LaY₂Mg₃Ir₂Pd (Amm2) / r2SCAN meta-GGA / lanthanum electric field gradient (Vzz) 1.02 ×10²¹ V/m² / ηQ(La) 0.70 / magnitude of CQ(La) 5.06 MHz / highest-frequency La NQR line 1.03 MHz
M-YTaO₄ (C2/c), cobalt incorporated on the tantalum sublattice / r2SCAN with HSE06 band edges / (+2/0) defect level above the top of the valence band 1.10 eV / (+2/0) defect level below the bottom of the conduction band 4.61 eV
YP₅ (P2₁/m) / HSE06 with spin–orbit coupling / Seebeck coeff. (intrinsic, 2nd most conductive direction, 300 K) -592 uV/K
MnCoNi₂ (P4/mmm) / r2SCAN with spin–orbit coupling / orbital moment of Mn for c-axis magnetisation 0.013 μB / orbital moment per Mn atom (M ∥ a) 0.013 μB
LaCuOS (P4/nmm), on the r2SCAN structure / HLE17 / calculated direct band gap 1.73 eV; vs measured: band gap 3.1 eV (ZrCuSiAs type)
a-SiO₂/largely crystalline HfO₂ with a dipole layer of mixed oxide, 50% C plus 50% Ta / r2SCAN meta-GGA (remark: a learned potential made the glass; the threshold shift missed its lab check) / energy difference ΔE per cation relative to the parent oxide crystal 0.117 eV
BaZrN₂ (P4/nmm), zirconium-on-barium antisite / r2SCAN with HSE06 band edges (remark: further charges may be stable) / (+1/0) defect level above the top of the valence band 2.06 eV
Sr₅TaN₄F₂ (Amm2) / r2SCAN shifted to the HSE06 gap / calculated absorption onset relative to the band gap 0.34 eV / E_onset (direct absorption, α = 10/μm) 1.51 eV / direct contribution to the absorption coefficient at 589 nm 7.5 per μm / ideal solar cell efficiency η (thickness L = 0.5 μm, direct absorption) 22.3 %